Calculated properties

VPO₄ in Pnma by r2SCAN+U => electrons per atom (filled shells, V 3d) 3.0, band centre from the valence band top (filled shells, V 3d) -2.14 eV, electrons per atom (filled shells, P 3p) 1.0, band centre from the valence band top (filled shells, P 3p) -6.59 eV, electrons per atom (filled shells, O 2p) 5.0, band centre from the valence band top (filled shells, O 2p) -4.33 eV
ZnMg₅ in Amm2 by DFT (r2SCAN) => electrons per atom (filled shells, Zn 3d) 10, band centre from the Fermi level (filled shells, Zn 3d) -7.47 eV
wurtzite-stannite SnHgAg₂Se₄ by r2SCAN+rVV10 => electrons per atom (filled shells, Sn 5p) 2.0, electrons per atom (filled shells, Se 4p) 4.7, band centre from the Fermi level (filled shells, Se 4p) -2.98 eV
AuAgK₂H₆ in I4/mmm by DFT (r2SCAN) => electrons per atom (filled shells, K 3p) 6.0, band centre from the valence band top (filled shells, K 3p) -14.06 eV, electrons per atom (filled shells, Ag 4d) 9.8, band centre from the valence band top (filled shells, Ag 4d) -3.96 eV, electrons per atom (filled shells, Au 5d) 9.5, band centre from the valence band top (filled shells, Au 5d) -5.02 eV